{"formula": "hafnium tin oxide (Hf3SnO8)", "sg": "Pmm2, #25", "case": "under uniaxial strain of +2% in the [100] direction, other dimensions fixed", "xc": "DFT (PBE)", "strain energy per atom [meV per atom]": 4.265, "tension-positive uniaxial stress [GPa]": 6.275}
{"formula": "lead zirconium titanium oxide (Pb3ZrTi2O9)", "sg": "Pmm2, #25", "case": "ε_biax = +2% in the (001) plane", "xc": "SevenNet-0+D3(BJ) (machine-learned potential)", "strain energy per atom [meV per atom]": 5.509, "average in-plane stress (tensile positive) [GPa]": 3.347}
{"formula": "ordered MoSe1.5Te0.5", "sg": "P3m1, #156", "case": "uniaxial strain ε = -1% along [11-20]", "xc": "SevenNet-0+D3(BJ) (machine-learned potential)", "strain energy per atom [meV per atom]": 0.577, "tension-positive uniaxial stress [GPa]": -0.872}
{"formula": "NdMn2Si2", "sg": "I4/mmm", "case": "+2% uniaxial strain along [001]", "xc": "PET-OMat-S (machine-learned potential)", "strain energy per atom [meV per atom]": 2.628, "tension-positive uniaxial stress [GPa]": 2.486}
{"formula": "kesterite CZTSe", "sg": "I-4, #82", "case": "-2.25% (001) biaxial strain, out-of-plane dimension fixed", "xc": "DFT (PBEsol)", "strain energy per atom [meV per atom]": 11.74}
{"formula": "ordered In0.5Ga0.5N", "sg": "P-4m2, #115", "case": "ε_biax = -3% in the (001) plane", "xc": "DFT (PBE)", "strain energy per atom [meV per atom]": 15.32, "average in-plane stress (tensile positive) [GPa]": -6.100}
{"formula": "ordered Si0.5Ge0.5", "sg": "Cm, #8", "case": "ε_biax = +1.6% in the (001) plane", "xc": "CHGNet 0.3.0 (machine-learned potential)", "strain energy per atom [meV per atom]": 1.650, "average in-plane stress (tensile positive) [GPa]": 0.719}
{"formula": "OsAl2", "sg": "I4/mmm", "case": "-1.6% biaxial strain in the (001) plane", "xc": "DFT (PBEsol)", "strain energy per atom [meV per atom]": 8.883, "average in-plane stress (tensile positive) [GPa]": -6.578}
{"formula": "MgPd6Au", "sg": "P4/mmm", "case": "+4.5% biaxial strain in the (110) plane, other dimensions held", "xc": "EAM (force field)", "strain energy per atom [meV per atom]": 55.22, "average in-plane stress (tensile positive) [GPa]": 10.98}
{"formula": "silica", "sg": "P6222, #180", "case": "ε_biax = -1% in the (0001) plane", "xc": "DFT (PBE)", "strain energy per atom [meV per atom]": 1.196, "average in-plane stress (tensile positive) [GPa]": -1.367}
{"formula": "PdPTe", "sg": "Cm, #8", "case": "uniaxial strain ε = +1% along [100]", "xc": "MACE-MPA-0 (machine-learned potential)", "remark": "doubtful: it relaxed to a cell whose proportions differ from the given one's by over 8%", "strain energy per atom [meV per atom]": 0.221, "tension-positive uniaxial stress [GPa]": 0.349}
{"formula": "WCu intermetallic", "sg": "R-3m, #166", "case": "-2.25% (0001) biaxial strain, out-of-plane dimension fixed", "xc": "SevenNet-0 (machine-learned potential)", "strain energy per atom [meV per atom]": 59.21, "average in-plane stress (tensile positive) [GPa]": -30.57}
{"formula": "FeB-type hafnium monosilicide", "case": "+1.5% (001) biaxial strain, out-of-plane dimension fixed", "xc": "SevenNet-0 (machine-learned potential)", "strain energy per atom [meV per atom]": 8.195, "average in-plane stress (tensile positive) [GPa]": 4.920}
{"formula": "Fe4PtNi3 intermetallic", "sg": "C2/m, #12", "case": "ε_biax = -1% in the (001) plane", "xc": "EAM (force field)", "strain energy per atom [meV per atom]": 2.397, "average in-plane stress (tensile positive) [GPa]": -3.480}
{"formula": "thallium tantalum sulfide (TlTaS3)", "sg": "Pnma, #62", "case": "uniaxial strain ε = +0.75% along [100]", "xc": "r2SCAN meta-GGA", "strain energy per atom [meV per atom]": 0.060, "tension-positive uniaxial stress [GPa]": 0.141}
{"formula": "C54-titanium disilicide", "case": "+1.5% (001) biaxial strain, out-of-plane dimension fixed", "xc": "SevenNet-l3i5 (machine-learned potential)", "strain energy per atom [meV per atom]": 6.371, "average in-plane stress (tensile positive) [GPa]": 4.615}
{"formula": "manganese cobalt aluminum silicide (MnCoAlSi)", "sg": "F-43m, #216", "case": "uniaxial strain ε = +1.5% along [111]", "xc": "PET-OMat-S (machine-learned potential)", "strain energy per atom [meV per atom]": 1.935, "tension-positive uniaxial stress [GPa]": 3.580}
{"formula": "BiSbSe2Te", "case": "sheet, +4% uniaxial strain along a shortest lattice vector", "xc": "r2SCAN+D3(BJ)", "strain energy per atom [meV per atom]": 8.509, "2D uniaxial stress σ (positive in tension) [N/m]": 2.230}
{"formula": "t-hafnium oxide", "case": "ε_biax = -3% in the (001) plane", "xc": "DFT (PBEsol)", "remark": "doubtful", "strain energy per atom [meV per atom]": 40.21}
{"formula": "ordered PtGe0.125Si0.875", "sg": "Pm, #6", "case": "ε_biax = -0.75% in the (010) plane", "xc": "PET-OMat-S (machine-learned potential)", "strain energy per atom [meV per atom]": 1.045, "average in-plane stress (tensile positive) [GPa]": -1.470}
{"formula": "ordered Mg0.375Zn0.625O", "sg": "Imm2, #44", "case": "+1.5% (010) biaxial strain, out-of-plane dimension fixed", "xc": "rigid-ion Morse (force field)", "strain energy per atom [meV per atom]": 5.221, "average in-plane stress (tensile positive) [GPa]": 4.359}
{"formula": "pyrite-type tin dioxide", "case": "ε_biax = +1% in the (111) plane", "xc": "DFT (PBE)", "strain energy per atom [meV per atom]": 2.256, "average in-plane stress (tensile positive) [GPa]": 3.350}
{"formula": "ordered Mg0.25Zn0.75O", "sg": "Cm, #8", "case": "+2.4% (100) biaxial strain, out-of-plane dimension fixed", "xc": "DFT (PBEsol)", "strain energy per atom [meV per atom]": 12.75, "average in-plane stress (tensile positive) [GPa]": 6.880}
{"formula": "xenotime-type scandium phosphate", "case": "uniaxial strain ε = -1.5% along [110]", "xc": "PET-MAD-S 1.6 (machine-learned potential)", "strain energy per atom [meV per atom]": 0.800, "tension-positive uniaxial stress [GPa]": -1.654}